Simulation summary

With PBEsol, we obtain for neutral antisite magnesium on the silicon sublattice in rhombohedral MgSiO3 (No. 155) (supercell of 40 atoms) a computed largest gap near EF of 4.955 eV and a computed energy of the lowest unoccupied state relative to the highest occupied state of 0.000 eV. As measured, undoped MgSiO3 (enstatite, Pbca) has a band gap of 8.8 eV (300 K, normal-incidence specular reflectance).